Simulation summary

crystal; functional; work of separation (WoS) [J/m^2]; smallest cross-interface atomic separation [angstrom]; interface dipole [eV]
orthorhombic GeSe(100)/hexagonal CdSe(11-20); r²SCAN+rVV10; 0.25; 3.15; -0.11
R-3m Sb2Te3(0001) on Fm-3m PoO2(111); r²SCAN+rVV10; 0.39; 3.09; -0.56
I41/a SrWO4(001) on I-42m NiSi3P4(100); r²SCAN+rVV10; 0.35; 2.99; 0.35
trigonal Ge2Sb2Te5(0001)/tetragonal Bi2O2Se(103); r²SCAN+rVV10; 0.39; 3.17; -0.02